First-principles data

DFT (LDA) gives substitutional P in a sheet of carbon (1 in 54) (remark: doubtful: it includes the strain energy of another functional's geometry) a substitutional energy of 2.82 eV.